DFT-PBEsol gives LuGaO3 in No. 8 a volume of 12.3 Å³/atom.

DFT-PBE gives Na6CuAgO4 in R-3 a volume of 15.9 Å³/atom.

rigid-ion Morse (force field) gives ordered Ge0.5Si0.5O2 in No. 113 a volume of 8.9 Å³/atom.

PET-OMat-S (machine-learned potential) gives WMoGe2Si2 in P4mm a volume of 14.5 Å³/atom.

r2SCAN+D3(BJ) predicts that BeBrCl in No. 46 has a volume of 24.2 Å³/atom.

DFT-r2SCAN gives W2AlAgO8 in No. 13 a volume of 11.5 Å³/atom.

rigid-ion Morse (force field) gives ordered Mg0.75Zn0.25O in No. 156 a volume of 12.0 Å³/atom.

PET-OMat-S (machine-learned potential) predicts that NiPdCoFe3 in No. 8 has a volume of 12.2 Å³/atom.

PBE+D3(BJ) gives Cd2GeSiO6 in R3 a volume of 11.1 Å³/atom.

PET-OMat-S (machine-learned potential) predicts that VTaP2 in No. 44 has a volume of 14.7 Å³/atom.

WC gives SiSeS in No. 24 a volume of 23.5 Å³/atom.

DFT-r2SCAN gives Nb2Mo3 in I4/mmm a volume of 16.5 Å³/atom.

PET-OMAD-S (machine-learned potential) predicts that NaLi3H8N4 in C2 has a volume of 8.9 Å³/atom.

DFT-r2SCAN gives GaZnAu in No. 189 a volume of 16.7 Å³/atom.

DFT-PBEsol predicts that NiPdCoFe in No. 6 has a volume of 11.8 Å³/atom.

DFT-PBEsol predicts that VGe2Sb in No. 160 has a volume of 19.1 Å³/atom.